DFT results

vdW-DF-cx gives zinc blende cadmium selenide in F-43m a formation energy of -0.54 eV per atom. In the lab, CdSe (α, P63mc) shows a formation enthalpy of -142.6 kJ/mol (298.15 K, Knudsen/torsion effusion). vdW-DF3-opt2 gives CdI2-type TiCl2 in P-3m1 a magnetic moment of 0.00 μ_B/atom.